Computed values

With r²SCAN, we obtain for a defect pair of a Sr atom occupying a Hf lattice site and a F atom occupying an O lattice site in ordered Hf$_{0.5}$Zr$_{0.5}$O$_{2}$ [Pc] (ferroelectric orthorhombic phase with alternating (001) planes of Hf and Zr, q = -1, at the O site neighboring 2 Hf at 2.04–2.13 Å and 1 Zr at 2.17 Å) a net Bader charge of one zirconium atom located 3.4 Å from the centre of the defect of 2.65 e, a mean Bader charge on 2 O atoms at 3.5 Å from the defect centre of -1.33 e and a net Bader charge of one hafnium atom located 3.6 Å from the centre of the defect of 2.63 e.